Calculations on a freestanding sheet of CrMnSe4 [P2/m, #10] (1 layer) with PBEsol+DMFT yield a long-time d-shell moment in the paramagnet (maximum over sites) of 3.049 Bohr magnetons and a largest instantaneous d-electron local moment of 3.300 Bohr magnetons. Calculations on a (0001)-oriented surface of Pd2Sn3 [P6_3/mmc, #194] (6.5 Å film) with PBEsol+DMFT yield a long-time d-shell moment in the paramagnet (maximum over sites) of 0.015 Bohr magnetons, a largest instantaneous d-electron local moment of 0.695 Bohr magnetons and a mass enhancement factor of 1.008. Calculations on the (100) surface of YFe4Ge2 [P42/mnm] (7.1 Å film) with PBEsol+DMFT yield a long-time d-shell moment in the paramagnet (maximum over sites) of 1.796 Bohr magnetons and a largest instantaneous d-electron local moment of 2.356 Bohr magnetons. Calculations on CuInMn2Se4 [I-42m, #121] with PBEsol+DMFT yield a long-time d-shell moment in the paramagnet (maximum over sites) of 4.770 Bohr magnetons and a largest instantaneous d-electron local moment of 4.795 Bohr magnetons. Calculations on a (100)-oriented surface of HfN2Ti2 [Immm, #71] (4.6 Å film) with PBEsol+DMFT yield a long-time d-shell moment in the paramagnet (maximum over sites) of 0.174 Bohr magnetons, a largest instantaneous d-electron local moment of 1.484 Bohr magnetons and a mass enhancement factor of 1.149. Calculations on a vanadium atom occupying a Hf lattice site in Fe4HfPt [F-43m, #216] (1 in 4) with PBEsol+DMFT yield a long-time d-shell moment in the paramagnet (maximum over sites) of 1.462 Bohr magnetons and a largest instantaneous d-electron local moment of 2.195 Bohr magnetons. With PBEsol+DMFT, we obtain for a neutral Ir vacancy (next to 4 Ga, 4 Ir and 4 Mn) in Mn3Ir4Ga [Pmmm] (32-atom cell) a long-time d-shell moment in the paramagnet (maximum over sites) of 3.054 Bohr magnetons and a largest instantaneous d-electron local moment of 3.346 Bohr magnetons. With PBEsol+DMFT, we obtain for Au3V [I4/mmm, #139] a long-time d-shell moment in the paramagnet (maximum over sites) of 3.039 Bohr magnetons and a largest instantaneous d-electron local moment of 3.276 Bohr magnetons.